First-principles data

Q: What does rev-vdW-DF2 give for MgZr3N in Cmcm?
A: The DOS within ~0.4 eV of EF is 0.680 states/eV per atom.

Task: estimate the DFT-PBEsol result for neutral Mo on the Se site (next to 4 Mo) in Chevrel-phase YMo6Se8 (30-atom cell).
Answer: DOS within ~0.4 eV of EF 0.193 states/eV per atom

Task: estimate the DFT-r2SCAN result for a neutral Si-site vacancy (site 1 of 2) in TiMo2Si2C5 in R3m (40-atom cell).
Answer: DOS within ~0.4 eV of EF 0.376 states/eV per atom

Task: estimate the vdW-DF3-opt1 result for neutral Cu in an interstitial position in BaPtBiO6 in P312 (27-atom cell).
Answer: DOS within ~0.4 eV of EF 0.315 states/eV per atom

Q: What does DFT-HSE06 give for a neutral O interstitial in Y6AsSe5 in C2/m (36-atom cell)?
A: The DOS within ~0.4 eV of EF is 0.333 states/eV per atom.

Q: What does DFT-HSE06 give for a neutral Pd-site vacancy in MoPd2 in I4/mmm (27-atom cell)?
A: The DOS within ~0.4 eV of EF is 0.591 states/eV per atom.

Q: What does DFT (LDA) give for TiCu2Al in Fm-3m?
A: The DOS within ~0.4 eV of EF is 0.474 states/eV per atom.

Q: What does DFT-PBEsol give for a neutral Ni-on-Co antisite in LaCoNi in P-6m2 (24-atom cell) (remark: doubtful: the average over energy may be far from the value at the Fermi level itself, and can even change the other way)?
A: The DOS within ~0.4 eV of EF is 1.018 states/eV per atom.

Q: What does r2SCAN+rVV10 give for a neutral Ni-on-Au antisite in Au2Ni3Sn2 in R-3m (28-atom cell)?
A: The DOS within ~0.4 eV of EF is 0.523 states/eV per atom.

Task: estimate the DFT-PBEsol result for a neutral La vacancy (next to 4 As and 2 Se) in La4As3Se in P2/c (32-atom cell).
Answer: DOS within ~0.4 eV of EF 0.207 states/eV per atom

Q: What does DFT-PBEsol give for Au substituting for Zn (next to 2 Sc, 2 Y and 10 Zn) in YScZn6 in P4/mmm (1 in 24)?
A: The DOS within ~0.4 eV of EF is 0.281 states/eV per atom.

Q: What does DFT-HSE06 give for a neutral In-site vacancy (site 1 of 3) in In3Al5P6Sb2 in Cm (48-atom cell)?
A: The DOS within ~0.4 eV of EF is 0.150 states/eV per atom.

Task: estimate the r2SCAN-L result for Li at the Co position in Co2AlSi2 in P-3m1 (1 in 12).
Answer: DOS within ~0.4 eV of EF 0.289 states/eV per atom

Q: What does DFT (LDA) give for neutral Se on the Te site (site 3 of 3) in Pt4S2Se3Te3 in Pm (24-atom cell)?
A: The DOS within ~0.4 eV of EF is 0.303 states/eV per atom.

Q: What does r2SCAN+SOC give for a neutral Zn-site vacancy (next to 4 Ir, 1 Sr and 5 Zn) in SrIr5Zn7 in C2 (26-atom cell)?
A: The DOS within ~0.4 eV of EF is 0.553 states/eV per atom.

Q: What does HSEsol give for Al at the Pd position in Pd2B in Pnnm (1 in 16)?
A: The DOS within ~0.4 eV of EF is 0.189 states/eV per atom.

Task: estimate the DFT-r2SCAN result for TiAl3 in I4/mmm.
Answer: DOS within ~0.4 eV of EF 0.356 states/eV per atom

Q: What does r2SCAN+SOC give for Sr2Pt3Zn6 in P-62m?
A: The DOS within ~0.4 eV of EF is 0.365 states/eV per atom.

Q: What does LDA (VWN) give for La2YB6 in R-3m?
A: The DOS within ~0.4 eV of EF is 0.490 states/eV per atom.

Q: What does DFT-HSE06 give for a neutral Pd-site vacancy in L11 PdAg in R-3m (32-atom cell)?
A: The DOS within ~0.4 eV of EF is 0.303 states/eV per atom.

Q: What does DFT-PBEsol give for neutral Zr on the Sn site in Zr6RuSn2 in P-62m (27-atom cell)?
A: The DOS within ~0.4 eV of EF is 1.035 states/eV per atom.

Q: What does TASK give for Ba at the La position (14-fold site) in La3Ir2 in R-3 (1 in 18)?
A: The DOS within ~0.4 eV of EF is 0.681 states/eV per atom.

Task: estimate the DFT-HSE06 result for a neutral C-site vacancy (next to 3 Hf and 3 V) in HfV3Al2C2 in P3m1 (32-atom cell).
Answer: DOS within ~0.4 eV of EF 0.447 states/eV per atom

Task: estimate the DFT-HSE06 result for Al at the Co position in HfCoSi in Pnma (1 in 8).
Answer: DOS within ~0.4 eV of EF 0.361 states/eV per atom

Q: What does HSE12s give for a neutral Si-site vacancy (site 1 of 2) in MgRh2Zn3Si2 in P3m1 (32-atom cell)?
A: The DOS within ~0.4 eV of EF is 0.224 states/eV per atom.

Q: What does DFT-HSE06 give for UFeSi in Pnma?
A: The DOS within ~0.4 eV of EF is 0.931 states/eV per atom.

Q: What does DFT-r2SCAN give for Ag at the Pt position (next to 4 Mg and 8 Pt) in MgPt3 in Cmmm (4.17% Ag)?
A: The DOS within ~0.4 eV of EF is 0.611 states/eV per atom.

Q: What does MVS give for the neutral Y self-interstitial in Y2Zn4GaAl3 in P-4m2 (30-atom cell)?
A: The DOS within ~0.4 eV of EF is 0.270 states/eV per atom.

Q: What does DFT-HSE06 give for a neutral Br-site vacancy (site 3 of 4) in TcBr3 in Pmmn (32-atom cell) (remark: doubtful: the run may have ended in a false, metastable or unconverged electronic or spin state)?
A: The DOS within ~0.4 eV of EF is 0.545 states/eV per atom.

Q: What does AM05 give for a neutral Sr vacancy in Sr2PdNi3Sn4 in P-4m2 (30-atom cell)?
A: The DOS within ~0.4 eV of EF is 0.644 states/eV per atom.

Task: estimate the r2SCAN+D3(BJ)-ATM result for Al at the Ga position in Rh7Ga in Fm-3m (1 in 4).
Answer: DOS within ~0.4 eV of EF 0.961 states/eV per atom

Q: What does HSEsol give for a neutral Ru vacancy in Ba3RuN3 in P63/m (28-atom cell)?
A: The DOS within ~0.4 eV of EF is 0.527 states/eV per atom.